Computed values

Within PBEsol, BaLaPd4GeSi3 [P2_1/m] is found to have an E_f of -0.84 eV/atom.

Within r²SCAN, Co3NiBe2Si2 [Pn-3m] (remark: the magnetic order is undecided) is found to have a largest atom-resolved magnetic moment of 0.80 μB, a volume magnetization μ0M of 0.20 T, an unsigned degree of spin polarisation at EF of 42 % and an energy by which FM order is favored over the best competing order of -1 meV per magnetic atom.